Computed values

## SnS doped to 10^20.5 atoms/cm³ with sodium and to 10^20.4 atoms/cm³ with antimony (grown at 700 °C, anion share 0.8)
Our DFT code (r²SCAN) results
base-10 logarithm of the hole concentration per cm³: 20.37
thermal ionisation energy of the acceptor: 0.00141 eV
decimal logarithm of the solubility in atoms per cubic centimetre: 20.89
supersaturation of the dopant: -0.00267 eV

## LiTa2S4 (#164)
r²SCAN+rVV10 results
cell volume per atom: 17.2 Å^3/atom

## MoS2: monolayer MoS2 with 4 O added, structure 8405b5
Our DFT code (PBEsol) results
energy relative to the starting structure: -5.27 eV

## GaAlSeS2 (#164)
r²SCAN+rVV10 results
cell volume per atom: 21.1 Å^3/atom

## SrCa2Sb2 (#62)
DFT (r2SCAN) results
ρ: 3.96 g/cm^3
cohesive energy (E_coh): 3.41 eV per atom

## Ce4H(NH2)3N4 (Cm), (010) surface
r²SCAN+rVV10 results
remark: perhaps lowered by a distortion
surface formation energy: 1.00 J/m²

## AcAlSi (#187)
DFT (r2SCAN) results
cell volume per atom: 25.2 Å^3/atom

## Ag2CdGeS4 (Pmn21)
DFT (r2SCAN) results
calculated minimum direct band gap: 1.08 eV
experiment: Ag2CdGeS4 (orthorhombic, Pna2_1, Pna21): band gap = 2.32 eV

## β-zirconium chloronitride
DD-RSH-CAM with spin-orbit coupling results
calculated energy by which the lowest direct gap exceeds the band gap with the DD-RSH-CAM functional: 0.47 eV

## Hf2O (#164)
DFT (r2SCAN) results
magnetic moment per atom: 0.00 Bohr magnetons per atom

## Lu2Cu5Zn2S8 (#6)
DFT (PBEsol) results
ρ: 5.74 g/cm^3
DOS(EF): 0.15 per eV per atom

## MoNi4 (I4/m)
r²SCAN+rVV10 results
ρ: 9.79 g/cm^3
decomposition energy (negative if stable): 6 meV atom⁻¹
cohesive energy (E_coh): 5.17 eV per atom
DOS(EF): 1.05 per eV per atom

## KNaCaH4 (P4/nmm)
DFT (r2SCAN) results
magnetic moment per atom: 0.00 Bohr magnetons per atom

## ScGa3O6 (#146)
DFT (r2SCAN) results
enthalpy of formation: -2.48 eV per atom

## F (CN = 4) neighboring Ti (ZrO2 host, Δμ(O) = −2 eV)
VASP (PBEsol, Makov-Payne) results
trap depth of the first electron: 0.557 eV
relaxation energy of the first added electron: 0.663 eV

## Ti3Nb2Ge3 (#193)
DFT (LDA) results
magnetic moment per atom: 0.00 Bohr magnetons per atom

## Ag3SbS4 (#31)
hybrid DFT (HSE06) results
calculated bandgap: 1.19 eV

## 2H-AlGaN2 film 20 microns thick doped at 1.8 x 10^16 cm^-3
Golden-rule ionisation rates on PBE orbitals with energies corrected to HSE06 results
ionization threshold energy of holes: 5.57 eV

## 3.3 µm, 7 × 10¹⁵ cm⁻³ doped 4H-BN epilayer
DFT (PBEsol) results
energy above the parent binary compounds: 6.9 meV atom⁻¹

## EuGd2O4Cl (#119)
DFT (r2SCAN) results
ρ: 6.38 g/cm^3
cohesive energy (E_coh): 6.20 eV per atom

## LuRuGa3 (#221)
DFT (r2SCAN) results
magnetic moment per atom: 0.00 Bohr magnetons per atom

## NH4Ge3O4(BO4) (#2)
hybrid DFT (HSE06) results
calculated minimum direct band gap: 5.33 eV

## SiHMe(N1CCC1)(NHiPr), 150 °C
B3LYP-D3(BJ) energies with OrbMol vibrations in transition-state theory and a hole-coating simulation results
log₁₀ of the coated fraction of the slower-reacting surface: -11.0

## ZnTe with 20% CdTe, doped with 10^18.9 cm⁻³ Li, grown at 950 °C with anion share 1
VASP (PBEsol with hybrid band edges) results
remark: in holes, at the solubility limit
log10 of the doping limit in cm⁻³: 18.53